When Ru3Rh (space group Pm-3m) is calculated with rSCAN (remark: doubtful: it includes the strain energy of another functional's geometry), the energy of mixing from Rh and Ru in the Fm-3m structure is -10.92 meV/atom. We ran DFT-HSE06 on RuRh3 (space group Pm-3m) (remark: doubtful: it includes the strain energy of another functional's geometry) and found that its energy of mixing from Rh and Ru in the Fm-3m structure is 17.45 meV/atom.